Calculated properties

compound; space group; system; functional; remark; result
In4GaP4As; Imm2; -; SCAN; -; volume per atom 24.9 Å³ per atom
Cd4HgTe5; Imm2; -; PBE+D3; -; enthalpy of formation -0.34 eV/atom
PbGe11; P3m1; -; AM05; -; DOS near EF (about ±0.4 eV) 0.127 states/eV per atom
Zr3Si3N8; R-3m; +1% uniaxial strain along [11-20]; PBEsol; -; "strain energy per atom 0.683 meV per atom; uniaxial stress (tension positive) 2.017 GPa"
BaPbHf2O6; P4/mmm; -; SevenNet-l3i5 (machine-learned potential); -; bulk modulus B 160 GPa
H2SeO3; P1; at 6 GPa; GW (G0W0 from PBEsol); -; theoretical direct band gap 6.693 eV
TiNbO4; I-4m2; +2.4% isotropic strain within the (001) plane; PBE; -; perpendicular strain ε⊥ along the (001) normal -3.401 %
Cd3ZnTe2Se2; Amm2; -2.4% strain applied along the [001] axis; vdW-DF-cx; -; me* 0.07 m₀
beta-disodium disulfide; -; +1% equibiaxial strain in (0001), other strain components zero; PBEsol; doubtful; εs 8.2
Cd4P6ICl; C2; -; r2SCAN; -; directional harmonic mean hole mass ⟨1/mh*⟩⁻¹ 0.529 m₀
rhombohedral perovskite cesium triiodogermanate; -; -; PBEsol; -; bulk modulus B 17 GPa
Ta2O5; I4/mmm; -; PBE; doubtful: it includes the strain energy of another functional's geometry; relative energy vs. the Pmm2 polymorph 71.97 meV per atom
Th2S3-type Ti2O3; Pnma; +2% biaxial strain in the (001) plane; PBE; -; "d_max from O to its first coordination shell 2.223 angstrom; perpendicular strain ε⊥ along the (001) normal -1.476 %"
InAl2Sb3; I-4m2; -; PET-MAD-S 1.6+D3(BJ) (machine-learned potential); -; volume per atom 30.7 Å³ per atom
Ta4Ru2C3N3; P-62m; -; SevenNet-l3i5 (machine-learned potential); -; bulk modulus B 175 GPa
Mn2SeTe; P-6m2; -; PBE; -; volume per atom 21.1 Å³ per atom